crystal, case, theory, remark, desorption energy of the etching product [eV]
α-PdCl2(110) surface, "reaction Pd(N2H4)* + 2 Cl* → Pd vacancy + PdCl2(N2H4)(g) at a top Pd atom (originally bonded to 4 Cl), 1.55 nm² cell", r²SCAN+rVV10, not checked against measurements, 3.91
α-AlF3(01-12) decorated with a single added AlF3 unit, "reaction Al(CF3COO)* + 2 F* → AlF2(CF3COO)(g) at the added Al atom (originally bonded to 5 F), 1.92 nm² cell", HSE06-D3(BJ)//r²SCAN+rVV10, not checked against measurements; a state may be metastable, 3.12
5-coordinated surface site of GaF3 (01-12), "reaction Ga(en)* + 3 F* → Ga vacancy + GaF3(en)(g) (en = ethylenediamine) at a top Ga atom (originally bonded to 5 F), 2.01 nm² cell", HSE06-D3(BJ)//r²SCAN+rVV10, not checked against measurements, 5.42
a-ZrF4, "reaction Zr(CH3)4* → Zr vacancy + Zr(CH3)4(g) at a top Zr atom (originally bonded to 6 F), 1.39 nm² cell", rev-vdW-DF2//r²SCAN+rVV10, not checked against measurements; one site of one small amorphous model, 0.97
HfF4(100), "reaction Hf(CH3COO)4* → Hf vacancy + Hf(CH3COO)4(g) at a top Hf atom (originally bonded to 6 F), 1.52 nm² cell", HSE06-D3(BJ)//r²SCAN+rVV10, not checked against measurements; a state may be metastable, 4.18
"fluorinated α-Al2O3(0001), with 10.2 F per nm²", "reaction Al(CH3CN)* + 3 F* → Al vacancy + AlF3(CH3CN)(g) at a top Al atom (originally bonded to 3 F and 3 O), in a rebuilt form of the surface, 1.37 nm² cell", RPBE//r²SCAN+rVV10, "not checked against measurements; the surface has many rebuilt forms, and lower ones may exist", 2.98
"HfO2(-111) (monoclinic, fluorinated surface, 18.3 F/nm²)", "reaction Hf(PEt3)2* + 4 F* → Hf vacancy + HfF4(PEt3)2(g) at a top Hf atom (originally bonded to 6 F; already out on the surface, 6.3 Å from its lattice site), in a rebuilt form of the surface, 1.31 nm² cell", rev-vdW-DF2//r²SCAN+rVV10, "not checked against measurements; crowded by its periodic images; the surface has many rebuilt forms, and lower ones may exist; the surface is metastable, as it has a lower form", 3.50